We ran PET-OMat-S (machine-learned potential) on tetragonal ordered Cs0.5Rb0.5SnBr3 (P4/mmm) (remark: without LO-TO splitting) and found that its highest zone-center phonon frequency is 144 cm⁻¹.
When trigonal ordered Cd0.75Zn0.25S0.75Se0.25 (P3m1) is calculated with Stillinger-Weber (force field), the elastic constant C44 is 36.54 GPa, the Poisson's ratio (Hill average) is 0.244, the longitudinal speed of sound in a polycrystal is 4.888 km/s, the transverse speed of sound in a polycrystal is 2.844 km/s and the elastic Debye temperature is 324.3 K.
When rhombohedral BeGeAs2 (R3m) is calculated with revTPSS, the calculated band gap is 0.00 eV.
When L12 AlNi3 is calculated with GGA-PBE, the net magnetic moment is 0.16 μB per atom. When AlNi3 (Pm-3m) is measured, the saturation moment per atom is 0.0575 μB (L12).
When orthorhombic GaAuSSe (Pmm2) is calculated with PET-OMat-S (machine-learned potential) (remark: doubtful: it includes the strain energy of another functional's geometry), the formation energy is -0.05 eV per atom.
When tetragonal Pt6FeMn (P4/mmm) is calculated with GGA-PBEsol, the net magnetic moment is 1.07 μB per atom.
When monoclinic NiMg2 (C2/m) (at 20 gigapascals) is calculated with LAK (remark: doubtful: it includes the strain energy of another functional's geometry), the enthalpy relative to the P6222 structure is 484.3 meV/atom.
When WTiSe4 (P-6m2) is calculated with DFT-LDA, the density of states within about 0.2 eV of the Fermi level is 0.271 states/eV per atom.